Simulation summary

We ran r²SCAN on Ag3In2(PO4)3 (C2/c) (at a temperature of 300 K) and found that its lattice thermal conductivity κ_L in the a direction is 0.91 W/mK, its κ_L,b is 0.75 W/mK and its phonon thermal conductivity parallel to c is 0.86 W/mK.
When Ba3ZnTiWO9 (P63mc) is calculated with r²SCAN, the maximum longitudinal piezoelectric coefficient e_33* is 0.32 C m⁻², the max. longitudinal piezo coefficient d is 3.0 pC/N, the maximum shear piezoelectric charge constant is 7.0 pC/N, the hydrostatic piezoelectric strain coefficient (magnitude) is 1.5 pC/N, the maximum g_33 over all directions is 13.9 mV m/N and the square of the maximum thickness-mode electromechanical coupling factor is 0.3 %.
When UVO5 (Pbcm) is calculated with r²SCAN+U, the U root mean square displacement (1D RMSD) at 298 K is 0.058 Å, the V root mean square displacement (1D RMSD) at 298 K is 0.074 Å and the O root mean square displacement (1D RMSD) at 298 K is 0.095 Å.
We ran r²SCAN on Mg3BN3 (P4/mmm) and found that its vibrational free energy at 50 K is 87 meV/atom, its vibrational free energy at 100 K is 86 meV/atom, its vibrational free energy at 200 K is 80 meV/atom, its vibrational free energy at 298 K is 68 meV/atom, its vibrational free energy at 600 K is -2 meV/atom and its vibrational free energy at 1000 K is -147 meV/atom.
When p-type carriers in BiSbTe3 (P21/m) is calculated with HSE06 + spin-orbit coupling, the 900 K Seebeck coefficient when doped to 1e+18 carriers per cubic centimeter is -33 uV/K, the 900 K Seebeck coefficient when doped to 1e+19 carriers per cubic centimeter is 12 uV/K, the 900 K Seebeck coefficient when doped to 1e+20 carriers per cubic centimeter is 236 uV/K and the 900 K Seebeck coefficient when doped to 1e+21 carriers per cubic centimeter is 124 uV/K.
We ran r²SCAN on RbScO2 (R-3m) (remark: without LO-TO splitting) and found that its top zone-centre optical mode is 526 cm^-1.
We ran HSE06 + spin-orbit coupling on p-type carriers in K2Pb2Ge2O7 (P-3) and found that its 600 K Seebeck coefficient when doped to 1e+18 carriers per cubic centimeter is 744 uV/K, its 600 K Seebeck coefficient when doped to 1e+19 carriers per cubic centimeter is 545 uV/K, its 600 K Seebeck coefficient when doped to 1e+20 carriers per cubic centimeter is 347 uV/K and its 600 K Seebeck coefficient when doped to 1e+21 carriers per cubic centimeter is 151 uV/K.
When Gd2Zn(SO4)2(TeO3)2 (P-1) is calculated with r²SCAN, the specific heat at constant volume at 298 K is 0.404 J g⁻¹ K⁻¹.